First-principles data

When Zr₃Au₂Cd (P4/mmm, No. 123) is calculated with DFT-r2SCAN, the volume is 20.1 Å³/atom. We ran DFT-r2SCAN on W₂AlC (Cm, No. 8) and found that its a-axis length is 5.056 Å, its unit-cell parameter b is 2.920 Å, its unit-cell edge length c is 7.265 Å, its theoretical density is 12.94 g/cm3, its average nearest-neighbor distance ⟨d_NN⟩ is 2.299 Å and its mean bond length at the Al site for 12-fold coordination is 2.850 Å.